DFT results

Q: What does r2SCAN+rVV10 shifted to the HSE06 gap give for CsRbGeS3 in C2/m?
A: The optical absorption edge at 1 μm⁻¹ (direct transitions only) is 3.79 eV, the theoretical absorption edge offset above Eg is 0.35 eV, the optical absorption edge at 10 μm⁻¹ (direct transitions only) is 4.33 eV, the direct absorption coefficient at 589 nm is 0.00 per μm and the ideal solar cell efficiency η (thickness L = 0.5 μm, direct absorption) is 0.3 %.

Q: What does r2SCAN shifted to the HSE06 gap give for monoclinic GaPO2S2 in No. 5?
A: The optical absorption edge at 1 μm⁻¹ (direct transitions only) is 4.88 eV, the theoretical absorption edge offset above Eg is 0.65 eV, the optical absorption edge at 10 μm⁻¹ (direct transitions only) is 5.16 eV, the direct absorption coefficient at 589 nm is 0.00 per μm and the ideal solar cell efficiency η (thickness L = 0.5 μm, direct absorption) is 0.0 %.

Q: What does r2SCAN+rVV10 shifted to the HSE06 gap give for monoclinic Rb3CePm2S6 in No. 12 (remark: 4f levels left out)?
A: The optical absorption edge at 1 μm⁻¹ (direct transitions only) is 3.14 eV, the theoretical absorption edge offset above Eg is 0.25 eV, the optical absorption edge at 10 μm⁻¹ (direct transitions only) is 5.31 eV, the direct absorption coefficient at 589 nm is 0.00 per μm and the ideal solar cell efficiency η (thickness L = 0.5 μm, direct absorption) is 2.9 %.

Task: estimate the r2SCAN shifted to the HSE06 gap result for Nd2W3O12 in C2/c (remark: 4f levels left out).
Answer: optical absorption edge at 1 μm⁻¹ (direct transitions only) 5.53 eV, theoretical absorption edge offset above Eg 0.25 eV, optical absorption edge at 10 μm⁻¹ (direct transitions only) 5.66 eV, direct absorption coefficient at 589 nm 0.00 per μm and ideal solar cell efficiency η (thickness L = 0.5 μm, direct absorption) 0.0 %

Task: estimate the r2SCAN shifted to the HSE06 gap result for monoclinic K2NaZnB5O10 in No. 15.
Answer: optical absorption edge at 1 μm⁻¹ (direct transitions only) 6.18 eV, theoretical absorption edge offset above Eg 0.17 eV, optical absorption edge at 10 μm⁻¹ (direct transitions only) 8.32 eV, direct absorption coefficient at 589 nm 0.00 per μm and ideal solar cell efficiency η (thickness L = 0.5 μm, direct absorption) 0.0 %

Q: What does r2SCAN shifted to the HSE06 gap give for Mg2SiSe4 in Pnma?
A: The optical absorption edge at 1 μm⁻¹ (direct transitions only) is 3.62 eV, the theoretical absorption edge offset above Eg is 0.55 eV, the optical absorption edge at 10 μm⁻¹ (direct transitions only) is 4.14 eV, the direct absorption coefficient at 589 nm is 0.00 per μm and the ideal solar cell efficiency η (thickness L = 0.5 μm, direct absorption) is 0.8 %.

Task: estimate the r2SCAN+rVV10 shifted to the HSE06 gap result for triclinic C17H17BrO4 in No. 2.
Answer: optical absorption edge at 1 μm⁻¹ (direct transitions only) 4.56 eV, theoretical absorption edge offset above Eg 0.35 eV, optical absorption edge at 10 μm⁻¹ (direct transitions only) 5.02 eV, direct absorption coefficient at 589 nm 0.00 per μm and ideal solar cell efficiency η (thickness L = 0.5 μm, direct absorption) 0.0 %

Task: estimate the r2SCAN shifted to the HSE06 gap result for rhombohedral LiDyS2 in No. 166 (remark: 4f levels left out).
Answer: optical absorption edge at 1 μm⁻¹ (direct transitions only) 3.94 eV, theoretical absorption edge offset above Eg 1.10 eV, optical absorption edge at 10 μm⁻¹ (direct transitions only) 3.98 eV, direct absorption coefficient at 589 nm 0.00 per μm and ideal solar cell efficiency η (thickness L = 0.5 μm, direct absorption) 0.0 %

Task: estimate the r2SCAN shifted to the HSE06 gap result for monoclinic NaCr(SeO4)2 in No. 12.
Answer: optical absorption edge at 1 μm⁻¹ (direct transitions only) 4.95 eV, theoretical absorption edge offset above Eg 0.36 eV, optical absorption edge at 10 μm⁻¹ (direct transitions only) 6.08 eV, direct absorption coefficient at 589 nm 0.00 per μm and ideal solar cell efficiency η (thickness L = 0.5 μm, direct absorption) 0.0 %

Q: What does r2SCAN+rVV10 shifted to the HSE06 gap give for triclinic C13H14BrNO2S2 in No. 2?
A: The optical absorption edge at 1 μm⁻¹ (direct transitions only) is 3.02 eV, the theoretical absorption edge offset above Eg is 0.02 eV, the optical absorption edge at 10 μm⁻¹ (direct transitions only) is 3.10 eV, the direct absorption coefficient at 589 nm is 0.00 per μm and the ideal solar cell efficiency η (thickness L = 0.5 μm, direct absorption) is 4.3 %.

Q: What does r2SCAN+rVV10 shifted to the HSE06 gap give for monoclinic Cd(NH3)2S in No. 15?
A: The optical absorption edge at 1 μm⁻¹ (direct transitions only) is 3.64 eV, the theoretical absorption edge offset above Eg is 0.74 eV, the optical absorption edge at 10 μm⁻¹ (direct transitions only) is 4.25 eV, the direct absorption coefficient at 589 nm is 0.00 per μm and the ideal solar cell efficiency η (thickness L = 0.5 μm, direct absorption) is 0.6 %.

Q: What does r2SCAN+rVV10 shifted to the HSE06 gap give for orthorhombic CaGa2Se4 in No. 66?
A: The optical absorption edge at 1 μm⁻¹ (direct transitions only) is 3.55 eV, the theoretical absorption edge offset above Eg is 0.87 eV, the optical absorption edge at 10 μm⁻¹ (direct transitions only) is 3.81 eV, the direct absorption coefficient at 589 nm is 0.00 per μm and the ideal solar cell efficiency η (thickness L = 0.5 μm, direct absorption) is 0.9 %.

Task: estimate the r2SCAN+rVV10 shifted to the HSE06 gap result for orthorhombic LuSeI in No. 59.
Answer: optical absorption edge at 1 μm⁻¹ (direct transitions only) 3.69 eV, theoretical absorption edge offset above Eg 0.72 eV, optical absorption edge at 10 μm⁻¹ (direct transitions only) 3.85 eV, direct absorption coefficient at 589 nm 0.00 per μm and ideal solar cell efficiency η (thickness L = 0.5 μm, direct absorption) 0.7 %

Q: What does r2SCAN shifted to the HSE06 gap + spin-orbit coupling give for Rb4La3BiS8 in R-3m?
A: The optical absorption edge at 1 μm⁻¹ (direct transitions only) is 3.06 eV, the theoretical absorption edge offset above Eg is 0.16 eV, the optical absorption edge at 10 μm⁻¹ (direct transitions only) is 3.12 eV, the direct absorption coefficient at 589 nm is 0.00 per μm and the ideal solar cell efficiency η (thickness L = 0.5 μm, direct absorption) is 3.7 %.

Task: estimate the r2SCAN+U shifted to the HSE06 gap result for rhombohedral LiMn3(HSeO3)6(SeO3)2 in No. 148.
Answer: optical absorption edge at 1 μm⁻¹ (direct transitions only) 3.41 eV, theoretical absorption edge offset above Eg 0.13 eV, optical absorption edge at 10 μm⁻¹ (direct transitions only) 4.68 eV, direct absorption coefficient at 589 nm 0.00 per μm and ideal solar cell efficiency η (thickness L = 0.5 μm, direct absorption) 1.7 %

Task: estimate the r2SCAN shifted to the HSE06 gap result for monoclinic Ac2P3N7 in No. 15.
Answer: optical absorption edge at 1 μm⁻¹ (direct transitions only) 4.60 eV, theoretical absorption edge offset above Eg 0.37 eV, optical absorption edge at 10 μm⁻¹ (direct transitions only) 5.10 eV, direct absorption coefficient at 589 nm 0.00 per μm and ideal solar cell efficiency η (thickness L = 0.5 μm, direct absorption) 0.0 %

Task: estimate the r2SCAN+rVV10 shifted to the HSE06 gap result for monoclinic C8H2Cu2N12O in No. 15.
Answer: optical absorption edge at 1 μm⁻¹ (direct transitions only) 4.20 eV, theoretical absorption edge offset above Eg 0.74 eV, optical absorption edge at 10 μm⁻¹ (direct transitions only) 4.43 eV, direct absorption coefficient at 589 nm 0.00 per μm and ideal solar cell efficiency η (thickness L = 0.5 μm, direct absorption) 0.3 %

Task: estimate the r2SCAN+U shifted to the HSE06 gap result for tetragonal FePaSi2O8 in No. 119.
Answer: optical absorption edge at 1 μm⁻¹ (direct transitions only) 3.47 eV, theoretical absorption edge offset above Eg 0.10 eV, optical absorption edge at 10 μm⁻¹ (direct transitions only) 3.70 eV, direct absorption coefficient at 589 nm 0.00 per μm and ideal solar cell efficiency η (thickness L = 0.5 μm, direct absorption) 1.4 %

Q: What does r2SCAN+rVV10 shifted to the HSE06 gap give for CCl4 in P21/c?
A: The optical absorption edge at 1 μm⁻¹ (direct transitions only) is 6.01 eV, the theoretical absorption edge offset above Eg is 0.13 eV, the optical absorption edge at 10 μm⁻¹ (direct transitions only) is 6.97 eV, the direct absorption coefficient at 589 nm is 0.00 per μm and the ideal solar cell efficiency η (thickness L = 0.5 μm, direct absorption) is 0.0 %.

Q: What does r2SCAN+rVV10 shifted to the HSE06 gap give for triclinic C13H10BrN3O3 in No. 2?
A: The optical absorption edge at 1 μm⁻¹ (direct transitions only) is 3.76 eV, the theoretical absorption edge offset above Eg is 0.13 eV, the optical absorption edge at 10 μm⁻¹ (direct transitions only) is 3.97 eV, the direct absorption coefficient at 589 nm is 0.00 per μm and the ideal solar cell efficiency η (thickness L = 0.5 μm, direct absorption) is 0.4 %.

Task: estimate the r2SCAN shifted to the HSE06 gap result for monoclinic NaNpF5 in No. 15.
Answer: optical absorption edge at 1 μm⁻¹ (direct transitions only) 4.28 eV, theoretical absorption edge offset above Eg 0.22 eV, optical absorption edge at 10 μm⁻¹ (direct transitions only) 7.96 eV, direct absorption coefficient at 589 nm 0.00 per μm and ideal solar cell efficiency η (thickness L = 0.5 μm, direct absorption) 0.0 %

Q: What does r2SCAN+U shifted to the HSE06 gap give for hexagonal Zn2Mn3O8 in No. 186?
A: The optical absorption edge at 1 μm⁻¹ (direct transitions only) is 3.13 eV, the theoretical absorption edge offset above Eg is 0.30 eV, the optical absorption edge at 10 μm⁻¹ (direct transitions only) is 3.60 eV, the direct absorption coefficient at 589 nm is 0.00 per μm and the ideal solar cell efficiency η (thickness L = 0.5 μm, direct absorption) is 3.1 %.

Q: What does r2SCAN shifted to the HSE06 gap give for MgTiTeO6 in P-31c?
A: The optical absorption edge at 1 μm⁻¹ (direct transitions only) is 4.53 eV, the theoretical absorption edge offset above Eg is 0.29 eV, the optical absorption edge at 10 μm⁻¹ (direct transitions only) is 4.64 eV, the direct absorption coefficient at 589 nm is 0.00 per μm and the ideal solar cell efficiency η (thickness L = 0.5 μm, direct absorption) is 0.0 %.

Task: estimate the r2SCAN shifted to the HSE06 gap result for yavapaiite-type BaHf(PO4)2.
Answer: optical absorption edge at 1 μm⁻¹ (direct transitions only) 6.94 eV, theoretical absorption edge offset above Eg 0.12 eV, optical absorption edge at 10 μm⁻¹ (direct transitions only) 7.36 eV, direct absorption coefficient at 589 nm 0.00 per μm and ideal solar cell efficiency η (thickness L = 0.5 μm, direct absorption) 0.0 %

Task: estimate the r2SCAN shifted to the HSE06 gap result for orthorhombic Rb2MoO3(SeO3) in No. 62.
Answer: optical absorption edge at 1 μm⁻¹ (direct transitions only) 4.54 eV, theoretical absorption edge offset above Eg 0.08 eV, optical absorption edge at 10 μm⁻¹ (direct transitions only) 5.12 eV, direct absorption coefficient at 589 nm 0.00 per μm and ideal solar cell efficiency η (thickness L = 0.5 μm, direct absorption) 0.0 %

Q: What does r2SCAN+U shifted to the HSE06 gap give for fresnoite-type Na2VO(P2O7)?
A: The optical absorption edge at 1 μm⁻¹ (direct transitions only) is 5.44 eV, the theoretical absorption edge offset above Eg is 1.06 eV, the optical absorption edge at 10 μm⁻¹ (direct transitions only) is 7.30 eV, the direct absorption coefficient at 589 nm is 0.00 per μm and the ideal solar cell efficiency η (thickness L = 0.5 μm, direct absorption) is 0.0 %.

Task: estimate the r2SCAN+rVV10 shifted to the HSE06 gap result for tetragonal FrLiMgTe2 in No. 119.
Answer: optical absorption edge at 1 μm⁻¹ (direct transitions only) 3.21 eV, theoretical absorption edge offset above Eg 0.04 eV, optical absorption edge at 10 μm⁻¹ (direct transitions only) 4.05 eV, direct absorption coefficient at 589 nm 0.00 per μm and ideal solar cell efficiency η (thickness L = 0.5 μm, direct absorption) 2.7 %

Q: What does r2SCAN+rVV10 shifted to the HSE06 gap give for Cs2LiIrCl6 in P-3m1?
A: The optical absorption edge at 1 μm⁻¹ (direct transitions only) is 3.80 eV, the theoretical absorption edge offset above Eg is 0.24 eV, the optical absorption edge at 10 μm⁻¹ (direct transitions only) is 5.54 eV, the direct absorption coefficient at 589 nm is 0.00 per μm and the ideal solar cell efficiency η (thickness L = 0.5 μm, direct absorption) is 0.4 %.

Task: estimate the r2SCAN shifted to the HSE06 gap result for orthorhombic Nd3TaO7 in No. 63 (remark: 4f levels left out).
Answer: optical absorption edge at 1 μm⁻¹ (direct transitions only) 5.33 eV, theoretical absorption edge offset above Eg 0.36 eV, optical absorption edge at 10 μm⁻¹ (direct transitions only) 5.69 eV, direct absorption coefficient at 589 nm 0.00 per μm and ideal solar cell efficiency η (thickness L = 0.5 μm, direct absorption) 0.0 %

Q: What does r2SCAN shifted to the HSE06 gap give for triclinic Ba3P4O13 in No. 2?
A: The optical absorption edge at 1 μm⁻¹ (direct transitions only) is 7.89 eV, the theoretical absorption edge offset above Eg is 0.77 eV, the optical absorption edge at 10 μm⁻¹ (direct transitions only) is 8.62 eV, the direct absorption coefficient at 589 nm is 0.00 per μm and the ideal solar cell efficiency η (thickness L = 0.5 μm, direct absorption) is 0.0 %.

Q: What does r2SCAN shifted to the HSE06 gap give for Rb3Cu5O4 in P21/c?
A: The optical absorption edge at 1 μm⁻¹ (direct transitions only) is 3.21 eV, the theoretical absorption edge offset above Eg is 0.21 eV, the optical absorption edge at 10 μm⁻¹ (direct transitions only) is 3.65 eV, the direct absorption coefficient at 589 nm is 0.00 per μm and the ideal solar cell efficiency η (thickness L = 0.5 μm, direct absorption) is 2.6 %.

Q: What does r2SCAN+U shifted to the HSE06 gap give for monoclinic Ca3CoNb2O9 in No. 14?
A: The optical absorption edge at 1 μm⁻¹ (direct transitions only) is 3.90 eV, the theoretical absorption edge offset above Eg is 0.22 eV, the optical absorption edge at 10 μm⁻¹ (direct transitions only) is 4.30 eV, the direct absorption coefficient at 589 nm is 0.00 per μm and the ideal solar cell efficiency η (thickness L = 0.5 μm, direct absorption) is 0.1 %.